Simulation summary

r2SCAN+rVV10 run on monoclinic Cs₂US₂Cl₄ in C2/m, no. 12 finished: mean atoms-in-molecules (AIM) basin volume for Cs = 36.3 Å^3, mean atoms-in-molecules (AIM) basin volume for U = 17.1 Å^3, mean atoms-in-molecules (AIM) basin volume for S = 32.6 Å^3, mean atoms-in-molecules (AIM) basin volume for Cl = 30.7 Å^3
r2SCAN shifted to the HSE06 gap run on monoclinic Ba₂CaB₂S₆ in C2/m, no. 12 finished: energy at which direct absorption first reaches 1 per micrometre = 3.79 eV, computed onset–gap separation (E_onset − E_gap) = 0.64 eV, energy at which direct absorption first reaches 10 per micrometre = 4.12 eV, direct-transition absorption coefficient α(589 nm) = 0.00 per μm, maximum theoretical PV efficiency for a 0.5-micrometer-thick absorber (direct absorption only) = 0.8 %
r2SCAN run on cubic NiPdPtIn in F-43m, no. 216 finished: volume-normalized absorption cross section of a small nanosphere in water (400–700 nm) = 19 μm²/μm³, volume-normalized absorption cross section of a small nanosphere in water (700–1350 nm) = 5.5 μm²/μm³
r2SCAN run on Mg8AuGa2 in Immm finished: volume-normalized absorption cross section of a small nanosphere in water (400–700 nm) = 8.1 μm²/μm³, volume-normalized absorption cross section of a small nanosphere in water (700–1350 nm) = 3.3 μm²/μm³
r2SCAN run on monoclinic Mg₈Pt₂Ge in C2/m, no. 12 finished: maximum ρλ over the transport axes = 21.3 ×10⁻¹⁶ Ω m²
r2SCAN+rVV10 run on tetragonal CaAl₂Te₄ in P4/nbm, no. 125 finished: m*_DOS (electrons) = 0.29 m_e, CB effective density of states at 300 K = 3.9e+18 cm⁻³, CB1–CB2 separation = 1.01 eV, hole effective mass mh* = 0.55 m_e, m*_DOS,h = 1.6 m_e, effective density of states in the valence band at 300 K = 5e+19 cm⁻³
r2SCAN run on monoclinic TiTa in P2₁/m, no. 11 finished: mean atoms-in-molecules (AIM) basin volume for Ti = 13.5 Å^3, mean atoms-in-molecules (AIM) basin volume for Ta = 21.7 Å^3
r2SCAN+rVV10 run on Ba3Si4As6 in P21/m finished: volume per atom = 26 Å3/atom
r2SCAN run on monoclinic Ba₂PtSi in P2₁/m, no. 11 finished: volume per atom = 31 Å3/atom
r2SCAN run on orthorhombic Hf₃Pd in Cmcm, no. 63 finished: width of the hyperbolic region = 0.00 eV, average interband contribution to Im(ε) in the 800–2500 nm range = 43
r2SCAN run on rhombohedral FeCoIr₃ in R3m, no. 160 finished: closest Co–Ir contact distance = 2.58 Å, closest Fe–Ir contact distance = 2.61 Å
r2SCAN run on tetragonal VMnPd₂ in P4/mmm, no. 123 finished: DOS(EF) = 0.69 per eV per atom
r2SCAN run on tetragonal GdOs₂Al₂B in P4/mmm, no. 123 finished: magnetic moment at the Gd site = 7.04 μ_B
r2SCAN run on triclinic YTa₃O₉ in P1, no. 1 finished: hole effective mass at 16° from the c axis = 5.8 m_e, mh* (10° from b) = 7.4 m_e, valence-band hole effective mass at an angle of 9° to the reciprocal axis a* = 12 m_e
r2SCAN+rVV10 run on orthorhombic BaLa₄Se₆ in Cmcm, no. 63 finished: barium 5p occupation number per atom = 6.0, DOS-weighted average of E − EF over occupied Ba 5p states = -14.11 eV, lanthanum 5d occupation number per atom = 1.9, lanthanum 4f occupation number per atom = 0.2, DOS-weighted average of E − EF over occupied La 4f states = -2.68 eV, selenium 4p occupation number per atom = 4.7
r2SCAN run on orthorhombic SrPdPtIn₅ in Imm2, no. 44 finished: mean atoms-in-molecules (AIM) basin volume for Sr = 21.2 Å^3, mean atoms-in-molecules (AIM) basin volume for Pd = 24.2 Å^3, mean atoms-in-molecules (AIM) basin volume for Pt = 27.3 Å^3, mean atoms-in-molecules (AIM) basin volume for In = 23.3 Å^3
r2SCAN run on orthorhombic FeInZrS₃ in Cmcm, no. 63 finished: closest Fe–S contact distance = 2.29 Å, closest Zr–S contact distance = 2.60 Å, closest In–S contact distance = 3.14 Å
r2SCAN shifted to the HSE06 gap run on tetragonal Ra₂ScO₃F in I4mm, no. 107 finished: energy at which direct absorption first reaches 1 per micrometre = 5.26 eV, computed onset–gap separation (E_onset − E_gap) = 0.36 eV, energy at which direct absorption first reaches 10 per micrometre = 5.77 eV, direct-transition absorption coefficient α(589 nm) = 0.00 per μm, maximum theoretical PV efficiency for a 0.5-micrometer-thick absorber (direct absorption only) = 0.0 %
r2SCAN run on GdB12H12 in Cc finished: closest B–H contact distance = 1.18 Å, closest Gd–H contact distance = 2.41 Å
r2SCAN run on rhombohedral Pr₂Rh₃Si in R-3m, no. 166 finished: rigidity modulus = 45.3 GPa, elastic modulus (E) = 123 GPa, Poisson's coefficient ν = 0.36, theoretical density = 9.33 g cm⁻³, incompressibility K = 141 GPa, universal anisotropy = 2.4
r2SCAN run on orthorhombic LaSn₂ in Cmmm, no. 65 finished: La 5d projected DOS at the Fermi level (states/eV per La atom) = 0.41, La 4f projected DOS at the Fermi level (states/eV per La atom) = 0.089, Sn 5s projected DOS at the Fermi level (states/eV per Sn atom) = 0.033, Sn 5p projected DOS at the Fermi level (states/eV per Sn atom) = 0.36
r2SCAN run on rhombohedral K₆InSn₂ in R-3m, no. 166 finished: average interband contribution to Im(ε) in the 800–2500 nm range = 10
r2SCAN+rVV10 run on B2 DySb finished: DOS(EF) = 0.48 per eV per atom
r2SCAN run on cubic TiNiCuIn in F-43m, no. 216 finished: Ti 3d projected DOS at the Fermi level (states/eV per Ti atom) = 0.98, Ni 3d projected DOS at the Fermi level (states/eV per Ni atom) = 0.38, Cu 3d projected DOS at the Fermi level (states/eV per Cu atom) = 0.14, In 5s projected DOS at the Fermi level (states/eV per In atom) = 0.010, In 5p projected DOS at the Fermi level (states/eV per In atom) = 0.20